Simulation summary

the reaction Ru(acac)3(g) + 9 NH3(g) → Ru(s) + 9 HCN(g) + 6 CO(g) + 39/2 H2(g), acac: acetylacetonate
functional: optB88-vdW//rev-vdW-DF2
remark: this method missed its lab check, putting depositions too far uphill
reaction energy (electronic): 27.25 eV
ΔrG at 200 °C, pi = 1 bar for every gas: 6.27 eV
ΔrG at 300 °C, pi = 1 bar for every gas: 2.91 eV
ΔrG at 400 °C, pi = 1 bar for every gas: -0.49 eV